Calculations on an F atom (bonded to Xe) of intact adsorbed XeF2 on hydroxylated monoclinic HfO2(001), with 7.6 bridging OH per nm² (coverage 0.95 per nm²) with HSE06 ΔSCF on r²SCAN+rVV10 geometries (remark: its lab check passed, but had no case like this; at best metastable, as a reacted form is lower; less sure, as electrons probably drifted into a level that the hole pulls down) yield a F 1s binding energy (referenced to the vacuum level of the adsorbate-free surface, calibrated to one measured line) of 690.41 eV.